First-principles data

GaAlBi2 (R3m) / HSE06+D3 / cell volume per atom: 30.5 A^3/atom
La2BiTe (I41/amd) / r²SCAN+rVV10, from the optical spectrum / free-carrier plasma frequency ωp: 3.75 eV
Cd3Te2Se (Cc) / an optimally tuned hybrid (PBE-based) / tuned percentage of short-range HF exchange: 35.1 % / spatial spread of the Wannier orbital on which the hybrid functional is tuned: 3.37 Å²
MnNi6Ge (P4/mmm), (100) surface / r²SCAN / WF: 4.60 eV
Sc2Pt3Ga5 (Cmc21) / r²SCAN / total magnetic moment per atom: 0.00 Bohr magnetons per atom
YVB4 (Pbam), (010) surface / r²SCAN / surface energy σ: 2.80 J m⁻²
(110) sodalite-type Sr4Al6O12Se surface / r²SCAN+rVV10 / ionisation energy: 3.79 eV
NdNiRu (Imma) / r²SCAN / theoretical density: 9.76 g cm⁻³ / energy above the convex hull of competing phases: -7 meV atom⁻¹ / DOS at EF: 0.75 per eV per atom
La4Ge2I3 (P-3m1) / r²SCAN+rVV10 / shear elastic modulus: 16 GPa / Young's modulus (Y): 41 GPa
Ag3Hg2In3Te8 (P-4) / Boltzmann equation in r²SCAN+rVV10 / ratio of largest to smallest principal lattice thermal conductivity at 300 K from the phonon Boltzmann equation at the r²SCAN level: 1.24 / minimum principal component of κph(300 K) from the BTE at the r²SCAN level: 0.60 W m⁻¹ K⁻¹ / mean phonon Γ/ω (r2SCAN+vdW, 300 K): 5.5 % / average lattice thermal conductivity at 300 K from the Boltzmann transport equation with r2SCAN: 0.69 W m⁻¹ K⁻¹
Hf2ZrN4 (Cmcm) / Boltzmann equation in r²SCAN / ratio of largest to smallest principal lattice thermal conductivity at 300 K from the phonon Boltzmann equation at the r²SCAN level: 2.39 / minimum principal component of κph(300 K) from the BTE at the r²SCAN level: 8.22 W m⁻¹ K⁻¹ / r2SCAN average phonon linewidth-to-frequency ratio at 300 K: 1.7 % / average lattice thermal conductivity at 300 K from the Boltzmann transport equation with r2SCAN: 12.49 W m⁻¹ K⁻¹
Nd5AsTe4 (I4/mmm) / r²SCAN+rVV10 / ΔHf: -1.73 eV/atom